First-principles data

Q: What does MS2 give for the (100) AlAs2Ga2N surface (Imm2, #44) (7.4 Å film) (remark: doubtful: it includes the strain energy of another functional's geometry)?
A: The γ_surf is 0.68 J/m2.

Q: What does GGA-PBEsol give for the (0001) Cu3InO2 surface (R-3m, #166) (6.5 Å film)?
A: The γ_surf is 0.11 J/m2.